YAlN2 (space group Pna21), (010) surface, 10.5 Å film; HSE; theoretical smallest direct gap: 3.011 eV
(010) monoclinic CdBiS2Cl surface (space group C2/m, monoclinic), 7.9 Å thick film; HSE; theoretical smallest direct gap: 2.947 eV
Mg5ZnO6 (space group P-4m2), (110) surface, 11.9 Å film; GGA-PBEsol; theoretical smallest direct gap: 2.085 eV
scheelite-type sodium rhenate(VII), (101) slab, 9.8 Å thick film; SCAN; theoretical smallest direct gap: 4.090 eV